Calculated properties

[B2GP-PLYP-D3(BJ)//ωB97X-D3(BJ)] gas-phase dissociative electron attachment e⁻ + Ga(C5Me5)Me2 → Ga(C5Me5)Me⁻ (rearranged) + CH3 (remark: not checked against measurements): thermochemical threshold energy at 0 K = 1.56 eV
[B2GP-PLYP-D3(BJ)//ωB97X-D3(BJ)] gas-phase ion-pair formation e⁻ + IrCp(N2) → Ir(N2)⁺ + Cp⁻ + e⁻ (remark: not checked against measurements): thermochemical threshold energy at 0 K = 10.17 eV
[B2GP-PLYP-D3(BJ)//ωB97X-D3(BJ)] dissociative electron attachment to gas-phase Ru(O)H2 yielding Ru(O)H⁻ + H (remark: not checked against measurements; a ground state's spin is unsure; spin-contaminated): thermochemical threshold energy at 0 K = 1.55 eV
[PBE0-D3(BJ)//ωB97X-D3(BJ)] gas-phase dissociative electron attachment e⁻ + Ir(NMe2) → Ir⁻ + NMe2 (remark: not checked against measurements): thermochemical threshold energy at 0 K = 1.31 eV